We ran r2SCAN meta-GGA on the (201) facet of PdBaSi (#198) and found that its specific surface energy is 0.96 J/m^2.
We ran r2SCAN meta-GGA on Pt6Sn5 (C2/c) and found that its total magnetic moment per atom is 0.00 μB/atom.
When Os2CaB2 (#70) is calculated with r2SCAN meta-GGA, the V/N is 14.7 Å³ per atom.
When BeSr2Sb2 (#122) is calculated with HSE06 hybrid DFT, the calculated Eg (direct) is 1.18 eV and the calculated band gap with SOC is 0.60 eV.